[r²SCAN] DyScS3 (Pnma, #62): volume = 21.2 Å³ per atom